Calculated properties

compound & space group & theory & remark & result & measured \\
\hline
cubic SrCl2 (110)/chalcopyrite AgAlTe2 (101) interface & - & r2SCAN+rVV10 & - & ideal work of separation (W_sep) 0.382 J/m^2; shortest film–substrate distance 2.21 Å; interface dipole Δ -1.42 eV & - \\
P3121 AlPO4(0001) on I-42d SiO2(101) & - & r2SCAN+rVV10 & - & shortest film–substrate distance 1.64 Å & - \\
cubic KCl (110)/tetragonal InGaSb2 (112) [zincblende (110)] stack, lattice match 3 & - & r2SCAN+rVV10 with HSE06 band edges & - & valence-band offset (film minus the substrate) -4.39 eV; conduction-band offset (film minus the substrate) 2.09 eV & - \\
rhombohedral Cu2Mg3S4 & R-3m & DFT-r2SCAN & - & theoretical Eg (direct) 2.18 eV & - \\
cubic Ir (111)/rhombohedral NiS (11-20) interface, lattice match 2 & - & r2SCAN+rVV10 & - & shortest film–substrate distance 2.25 Å & - \\
fcc Pt (100)/orthorhombic PtO2 (110) interface & - & r2SCAN+rVV10 & - & shortest film–substrate distance 1.98 Å; interface dipole Δ -1.35 eV & - \\
cubic KZnF3 (100)/cubic CsPbBr3 (100) stack & - & r2SCAN+rVV10 with HSE06 band edges & - & valence-band offset (film minus the substrate) -3.82 eV; conduction-band offset (film minus the substrate) 1.53 eV & - \\
orthorhombic YHfZr7Al3 & Cmmm & DFT-r2SCAN & - & modulus of rigidity 52 GPa; Young's modulus E 131 GPa & - \\
P-3m1 Ta2C(0001) on P-3m1 MgO2H2(0001), fit 2 & - & r2SCAN+rVV10 & - & shortest film–substrate distance 2.08 Å; interface dipole Δ 3.40 eV & - \\
bcc Nb (100)/cubic CaO (100) interface & - & r2SCAN+rVV10 & this method failed a lab check: work of separation & ideal work of separation (W_sep) 2.30 J/m^2 & - \\
Ti2GaN & P63/mmc & DFT-r2SCAN & - & incompressibility 168 GPa & bulk modulus = 189 GPa (hexagonal, fit to compression data up to about 50 GPa) \\
tetragonal CrO2 (100)/TiO2 (100) (P4_2/mnm) interface & - & r2SCAN+rVV10 & this method failed a lab check: work of separation & ideal work of separation (W_sep) 2.55 J/m^2 & - \\
monoclinic Ba2ZnO3 (001)/rhombohedral InGaZnO4 (11-20) stack & - & r2SCAN+rVV10 with HSE06 band edges & - & valence-band offset (film minus the substrate) 0.824 eV; conduction-band offset (film minus the substrate) 2.31 eV & - \\
bcc Ta (110) on cubic CaO (100), lattice match 2 & - & r2SCAN+rVV10 with HSE06 band edges & this method failed a lab check: a barrier's change between two metals on one substrate & Schottky barrier Φn 1.04 eV; Schottky barrier Φp 4.27 eV & - \\
hexagonal GaS (0001)/trigonal BaMg2Sb2 (0001) interface & - & r2SCAN+rVV10 & - & ideal work of separation (W_sep) 0.259 J/m^2; shortest film–substrate distance 3.04 Å; interface dipole Δ -0.167 eV & - \\
hexagonal WC (10-10)/orthorhombic BaPd (010) interface & - & r2SCAN+rVV10 & - & ideal work of separation (W_sep) 1.68 J/m^2; shortest film–substrate distance 2.68 Å; work function of the film minus that of the substrate 3.40 eV & - \\
β-(In0.125Ga0.875)2O3/β-(Al0.125Ga0.875)2O3 heterojunction on β-Ga2O3(010) & - & a dielectric-dependent hybrid+SOC & - & conduction-band offset (second layer minus the first layer) 0.458 eV; theoretical bandgap of the first layer 4.85 eV; theoretical bandgap of the second layer 5.24 eV & - \\
tetragonal Th3GeO4 & P4/mmm & DFT-r2SCAN & - & mean atomic volume 17.6 Å^3/atom & - \\
stage-1 rubidium graphite & - & DFT-r2SCAN & - & modulus of rigidity 73 GPa; Young's modulus E 178 GPa & - \\
FeB-type YPt & - & DFT-r2SCAN & - & mean atomic volume 22.1 Å^3/atom & - \\
cubic LaPt2 (110)/cubic ZnAl2O4 (110) interface & - & r2SCAN+rVV10 & - & shortest film–substrate distance 2.29 Å; interface dipole Δ -0.856 eV & - \\
cubic TaN (100)/thortveitite-type In2Si2O7 (010) interface, lattice match 2 & - & r2SCAN+rVV10 & this method failed a lab check: work of separation & ideal work of separation (W_sep) 2.62 J/m^2 & - \\
bcc W (100)/zinc-blende ZnTe (100) interface, lattice match 2 & - & r2SCAN+rVV10 & this method failed a lab check: work of separation & ideal work of separation (W_sep) 2.38 J/m^2 & - \\
cementite-type Pd3P & - & DFT-r2SCAN & - & theoretical Eg 0.00 eV & band gap = 0 eV (Fe3C type, oP16, a metal, no gap) \\